Simulation summary

| Formula | Space group | Method | Bulk modulus B [GPa] |
|---|---|---|---|
| orthorhombic Hf5Sc5Ge6 | Amm2, no. 38 | r2SCAN+rVV10 | 120 |
| rhombohedral Nb7Sr6O21 | R-3, no. 148 | DFT-r2SCAN | 194 |